## hexagonal ZrFeSb(101̄0) surface in P6₃mc, 11.2 Å thick film
PBEsol results
vacuum work function: 4.4 eV

## MgMnGe in P4/nmm, (100) surface, 7.7 Å film
r2SCAN+rVV10 results
remark: doubtful
vacuum work function: 4.2 eV

## orthorhombic ScNiSn(100) surface in Pnma, 6.6 Å thick film
GAM results
vacuum work function: 3.9 eV

## monoclinic Sr₄RhAg(110) surface in C2/c, 14.3 Å thick film
HSE06 results
vacuum work function: 2.7 eV

## RuAl8, (100) film, about 13 Å thick ({110} on the underlying cubic axes), with Ga for the outermost Al
LDA results
vacuum work function: 4.4 eV

## tetragonal Sc₃Ru₂Au(110) surface in P4/mmm, 9.2 Å thick film
HSE06 results
vacuum work function: 4.0 eV

## Pd₈Al, (001)-cut slab, thickness t ≈ 8 Å
PBEsol results
vacuum work function: 5.1 eV

## LaAlGe₂, (001)-cut slab, ~7 Å thick, indexed on the ordered crystal's axes, outermost Al replaced by Sn
PBEsol results
vacuum work function: 4.0 eV